Computed values

Formula & System & Functional & Remark & Effective polar optical phonon frequency [cm^-1] \\
\hline
tetragonal (P42/nmc) ZrO$_{2}$ co-doped with 6.25 at.% Ge and 6.25 at.% Sn (cation basis) & stress-free, one quasi-random Zr28Ge2Sn2O64 cell & r2SCAN+rVV10 & the cell is held, and may deform if free & 215 \\